crystal; space group; system; method; result; experimental value
PtNiS2; Pmmm; -; DFT-PBEsol; "lattice parameter a 3.250 angstrom; unit-cell parameter b 3.489 angstrom; c-axis lattice parameter 5.901 angstrom; mass per unit volume 7.887 g/cm³; average nearest-neighbor distance 2.201 angstrom; shortest bond length from Ni to its first coordination sphere 2.163 angstrom"; -
WMoS3Te; P3m1; -3% (0001) biaxial strain; PBE+D3(BJ); "lattice parameter a 3.137 angstrom; c-axis lattice parameter 12.60 angstrom; mass per unit volume 7.787 g/cm³; average nearest-neighbor distance 2.445 angstrom; shortest bond length from S to its first coordination sphere 2.388 angstrom; d_max from S to its first coordination shell 2.398 angstrom"; -
Ga2AlBAs4; P3m1; under uniaxial strain of -1.5% in the [1-100] direction; DFT-PBEsol; "lattice parameter a 3.795 angstrom; c-axis lattice parameter 12.84 angstrom; mass per unit volume 4.896 g/cm³; average nearest-neighbor distance 2.297 angstrom; shortest bond length from Ga to its first coordination sphere 2.382 angstrom; d_max from Ga to its first coordination shell 2.451 angstrom"; -
BeZnSe2; P3m1; -; DFT-PBEsol; "lattice parameter a 3.798 angstrom; c-axis lattice parameter 6.290 angstrom; mass per unit volume 4.910 g/cm³; average nearest-neighbor distance 2.284 angstrom; shortest bond length from Zn to its first coordination sphere 2.393 angstrom; d_max from Zn to its first coordination shell 2.426 angstrom"; -
strontium aluminum tantalate; C2/m; under uniaxial strain of -1.5% in the [010] direction; DFT-PBEsol; "lattice parameter a 9.572 angstrom; unit-cell parameter b 5.422 angstrom; c-axis lattice parameter 5.527 angstrom; mass per unit volume 6.797 g/cm³; average nearest-neighbor distance 2.061 angstrom; shortest bond length from Ta to its first coordination sphere 1.975 angstrom"; -
HfMn6Ge6; P6/mmm; -; DFT-PBE; "lattice parameter a 5.112 angstrom; c-axis lattice parameter 8.125 angstrom"; -
NbSSe; -; isolated sheet; DFT-PBEsol; "lattice parameter a 3.359 angstrom; average nearest-neighbor distance 2.498 angstrom; thickness d from the bottommost to the topmost atom 3.221 angstrom; shortest bond length from Nb to its first coordination sphere 2.450 angstrom; d_max from Nb to its first coordination shell 2.595 angstrom"; -
Hf2ZrSe4Te2; P3m1; +2% (0001) biaxial strain; r2SCAN+D3(BJ); "lattice parameter a 3.892 angstrom; c-axis lattice parameter 19.01 angstrom; mass per unit volume 6.788 g/cm³; average nearest-neighbor distance 2.757 angstrom; shortest bond length from Te to its first coordination sphere 2.863 angstrom; d_max from Te to its first coordination shell 2.864 angstrom"; -
fluorite cadmium(II) fluoride; Fm-3m; +0.8% (111) biaxial strain; DFT-PBE; "lattice parameter a 5.501 angstrom; mass per unit volume 6.003 g/cm³; average nearest-neighbor distance 2.357 angstrom; shortest bond length from F to its first coordination sphere 2.357 angstrom; d_max from F to its first coordination shell 2.390 angstrom; strain along the (111) plane normal -1.089 %"; "unstrained CdF2 (Fm-3m): density = 6.33 g/cm³ (298 K); unstrained CdF2 (fluorite, Fm-3m): a = 5.393 Å (298 K)"
LuAgSe2; P212121; -; DFT-r2SCAN; "lattice parameter a 4.147 angstrom; unit-cell parameter b 6.809 angstrom; c-axis lattice parameter 13.58 angstrom; mass per unit volume 7.636 g/cm³; average nearest-neighbor distance 2.734 angstrom"; density = 7.64 g/cm³ (orthorhombic, AgErSe2 type, X-ray density)
rock-salt PbTe; Fm-3m; at 2 GPa; DFT-PBEsol; "lattice parameter a 6.356 angstrom; mass per unit volume 8.661 g/cm³; average nearest-neighbor distance 3.178 angstrom; shortest bond length from Pb to its first coordination sphere 3.178 angstrom; d_max from Pb to its first coordination shell 3.178 angstrom; relative change in volume ΔV/V_0 -3.995 %"; "PbTe (altaite, Fm-3m) at ambient pressure: density = 8.2 g/cm³; PbTe (cubic NaCl type, Fm-3m) at ambient pressure: a = 6.45 Å (300 K)"
PbTiO2Te; I4mm; under an applied pressure of 20 GPa; DFT-PBEsol; "lattice parameter a 3.509 angstrom; c-axis lattice parameter 11.84 angstrom; mass per unit volume 9.448 g/cm³; average nearest-neighbor distance 2.223 angstrom; shortest bond length from Ti to its first coordination sphere 1.947 angstrom; d_max from Ti to its first coordination shell 1.947 angstrom"; -
LiLaPbP2; Pmmm; -2.25% (001) biaxial strain; DFT-PBE; "lattice parameter a 3.993 angstrom; unit-cell parameter b 4.083 angstrom; c-axis lattice parameter 6.589 angstrom; mass per unit volume 6.416 g/cm³; average nearest-neighbor distance 2.681 angstrom; shortest bond length from Pb to its first coordination sphere 2.855 angstrom"; -
Ta3Re7; P3m1; under an applied pressure of 4 GPa; DFT-PBEsol; "lattice parameter a 2.763 angstrom; c-axis lattice parameter 23.24 angstrom; mass per unit volume 19.96 g/cm³; average nearest-neighbor distance 2.703 angstrom; shortest bond length from Re to its first coordination sphere 2.656 angstrom; d_max from Re to its first coordination shell 2.916 angstrom"; -
PdPt5Ge3; Amm2; under an applied pressure of 12 GPa; DFT-PBEsol; "lattice parameter a 3.414 angstrom; unit-cell parameter b 11.46 angstrom; c-axis lattice parameter 6.625 angstrom; mass per unit volume 16.65 g/cm³; average nearest-neighbor distance 2.472 angstrom; shortest bond length from Ge to its first coordination sphere 2.416 angstrom"; -
TiCrN2; P3m1; -; DFT-PBE; "lattice parameter a 3.222 angstrom; c-axis lattice parameter 5.111 angstrom; mass per unit volume 4.620 g/cm³; average nearest-neighbor distance 1.949 angstrom; shortest bond length from Ti to its first coordination sphere 1.977 angstrom; d_max from Ti to its first coordination shell 1.978 angstrom"; -